Computed values

Crystal	Space group	System	Theory	Result
TiNbSiGe	Pmm2	-1% biaxial strain in the (001) plane	PBEsol	DOS near E_F (about ±0.2 eV) 0.531 states/eV per atom; strain energy 3.597 meV atom⁻¹; mean in-plane stress σ_∥ (positive = tensile) -3.694 GPa
CoAuSi4	R-3m	-0.8% biaxial strain in the (10-10) plane	vdW-DF	DOS near E_F (about ±0.2 eV) 0.336 states/eV per atom
ordered Ta0.5Nb0.5C	P-6, no. 174	-	revTPSS	DOS near E_F (about ±0.4 eV) 0.526 states/eV per atom
MnBi2Te4	R-3m	-4.5% uniaxial strain along [11-20]	LDA	net magnetic moment μ 0.7 μ_B/atom